Computed values

Task: estimate the DFT-r2SCAN result for BaSi2O5(001) [C2/c, no. 15] (a half-occupied layer of Ba termination above O).
Answer: surface energy 0.69 J/m²